{"compound": "first transition state in the aqueous cleavage of the Si-N bond of SiF-NH at a corner of the cage Si4(NH)6, whose other corners bear H (a cluster model of silicon nitride) by water (helped by H3PO4)", "system": "3 further explicit waters, etchant at 1 mol/L, associative path; at this point: Si-O forms", "method": "B3LYP-D4/C-PCM", "Si–N distance to the leaving group [Å]": 1.726, "imaginary frequency magnitude [1/cm]": 44, "length of the forming Si–O bond [Å]": 2.765, "attack angle relative to the bond to the leaving group [°]": 80}
{"compound": "first transition state in the aqueous cleavage of the Si-N bond of Si(OH)3-NH2 (a cluster model of silicon nitride) by water (helped by NH4⁺)", "system": "3 further explicit waters, etchant at 1 mol/L, associative path; at this point: Si-O forms and H transfer", "method": "B3LYP-D4/C-PCM", "Si–N distance to the leaving group [Å]": 1.932, "imaginary frequency magnitude [1/cm]": 786, "length of the forming Si–O bond [Å]": 2.004, "attack angle relative to the bond to the leaving group [°]": 173}
{"compound": "reactant complex of the gas-phase reaction Si(CH3)3(NHSi(CH3)3) + Si(NH2)4 → Si(CH3)3(NHSi(NH2)3) + Si(CH3)3(NH2)", "system": "singlet; second reactant: a molecular model of an amino group; surface modeled: silicon nitride", "method": "ωB97X-D3(BJ)", "silicon–nitrogen distance for the bond that the reaction cleaves [Å]": 1.73, "Mayer bond index of the Si-N bond that the reaction cleaves": 1.05, "hydrogen–nitrogen distance for the bond that the reaction cleaves [Å]": 1.01, "Mayer bond index of the H-N bond that the reaction cleaves": 0.92, "r_Si–N (bond formed during the reaction) [Å]": 3.85, "bond order (Mayer) of the Si–N bond formed on going from reactants to products": 0.00}
{"compound": "the fourth intermediate in the aqueous cleavage of the Si-N bond of SiF3-N(SiH3)2 (a cluster model of silicon nitride) by H2PO4⁻", "system": "3 further explicit waters, etchant at 1 mol/L, associative path; at this point: adduct", "method": "B3LYP-D4/C-PCM", "Si–N distance to the leaving group [Å]": 1.973}
{"compound": "fourth intermediate in the aqueous cleavage of the Si-N bond of Si(NH2)F2-NHSiH3 (a cluster model of silicon nitride) by acid hydrolysis with H3O⁺", "system": "3 further explicit waters, etchant at 1 mol/L, associative path; at this point: adduct", "method": "B3LYP-D4/C-PCM", "Si–N distance to the leaving group [Å]": 1.947}
{"compound": "first transition state in the aqueous cleavage of the Si-N bond of Si(NH2)2(OH)-NHSiH3 (a cluster model of silicon nitride) by HF with H3PO4", "system": "3 further explicit waters, etchant at 1 mol/L, its parts already together, associative path; at this point: Si-F forms", "method": "B3LYP-D4/C-PCM", "remark": "the vibrations don't confirm a saddle", "Si–N distance to the leaving group [Å]": 1.676, "imaginary frequency magnitude [1/cm]": 29, "length of the forming Si–F bond [Å]": 3.014, "attack angle relative to the bond to the leaving group [°]": 75}
{"compound": "the second transition state in the aqueous cleavage of the Si-N bond of Si(NH2)F2-NHSiH3 (a cluster model of silicon nitride) by acid hydrolysis with H3O⁺", "system": "3 further explicit waters, etchant at 1 mol/L, associative path; at this point: H transfer", "method": "B3LYP-D4/C-PCM", "Si–N distance to the leaving group [Å]": 1.710, "imaginary frequency magnitude [1/cm]": 479}
{"compound": "transition state of the first step of aqueous silicon–nitrogen bond cleavage by H3PO4 in the silicon nitride model compound Si(NH2)2(OH)–N(SiH3)2", "system": "3 further explicit waters, etchant at 1 mol/L, associative path; at this point: Si-O forms", "method": "B3LYP-D4/C-PCM", "Si–N distance to the leaving group [Å]": 1.717, "imaginary frequency magnitude [1/cm]": 57, "length of the forming Si–O bond [Å]": 2.569, "attack angle relative to the bond to the leaving group [°]": 83}
{"compound": "the first transition state in the aqueous cleavage of the Si-N bond of SiF3-N(SiH3)2 (a cluster model of silicon nitride) by HF", "system": "3 further explicit waters, etchant at 1 mol/L, associative path; at this point: Si-F forms and 2 H transfers", "method": "B3LYP-D4/C-PCM", "Si–N distance to the leaving group [Å]": 1.685, "imaginary frequency magnitude [1/cm]": 180, "length of the forming Si–F bond [Å]": 2.387, "attack angle relative to the bond to the leaving group [°]": 82}
{"compound": "first transition state in the aqueous cleavage of the Si-N bond of Si(NH2)2F-NHSiH3 (a cluster model of silicon nitride) by HO2⁻ (keeping its O-O bond)", "system": "3 further explicit waters, etchant at 1 mol/L, associative path; at this point: Si-O forms", "method": "B3LYP-D4/C-PCM", "Si–N distance to the leaving group [Å]": 1.709, "imaginary frequency magnitude [1/cm]": 50, "length of the forming Si–O bond [Å]": 2.796, "attack angle relative to the bond to the leaving group [°]": 78}
{"compound": "fourth transition state in the aqueous cleavage of the Si-N bond of Si(NHSiH3)2F-NHSiH3 (a cluster model of silicon nitride) by HF with H3O⁺", "system": "3 further explicit waters, etchant at 1 mol/L, its parts already together, associative path; at this point: H transfer", "method": "B3LYP-D4/C-PCM", "Si–N distance to the leaving group [Å]": 1.769, "imaginary frequency magnitude [1/cm]": 445}
{"compound": "first transition state in the aqueous cleavage of the Si-N bond of Si(OPO(OH)2)(OH)2-NHSiH3 (a cluster model of nitride in phosphoric acid) by water", "system": "3 further explicit waters, in pure water, associative path; at this point: Si-O forms", "method": "B3LYP-D4/C-PCM", "Si–N distance to the leaving group [Å]": 1.870, "imaginary frequency magnitude [1/cm]": 108, "length of the forming Si–O bond [Å]": 2.288, "attack angle relative to the bond to the leaving group [°]": 174}
{"compound": "2nd Si-N scission intermediate (Si nitride model cluster: Si(NH2)2F-NHSiH3, etchant: HF, solvent: water)", "system": "6 further explicit waters, etchant at 1 mol/L, associative path; at this point: adduct", "method": "B3LYP-D4/C-PCM", "Si–N distance to the leaving group [Å]": 1.785, "Si–O distance to the incoming group [Å]": 1.936, "new bond–leaving group bond angle [°]": 172}
{"compound": "the third transition state in the aqueous cleavage of the Si-N bond of Si(NHSiH3)(OSiH3)(OH)-NHSiH3 (a cluster model of silicon oxynitride) by acid hydrolysis with H3O⁺", "system": "3 further explicit waters, etchant at 1 mol/L, associative path; at this point: H transfer", "method": "B3LYP-D4/C-PCM", "Si–N distance to the leaving group [Å]": 2.026, "imaginary frequency magnitude [1/cm]": 952}
{"compound": "third transition state in the aqueous cleavage of the Si-N bond of Si(NH2)3-NHSiH3 (a cluster model of silicon nitride) by H2O2 (keeping its O-O bond)", "system": "3 further explicit waters, etchant at 1 mol/L, associative path; at this point: Si-N breaks", "method": "B3LYP-D4/C-PCM", "Si–N distance to the leaving group [Å]": 3.025, "imaginary frequency magnitude [1/cm]": 70}
{"compound": "gaseous Si(NEtMe)(OMe)2", "system": "name: (ethylmethylamido)dimethoxosilicon", "method": "ωB97X-D3(BJ)", "Si–N distance [Å]": 1.715, "Si(center)–O(ligand) distance [Å]": 1.656, "θ_min(N–Si–O) [°]": 104, "maximum bond angle θ(N-Si-O) [°]": 110, "θ(O–Si–O) [°]": 112}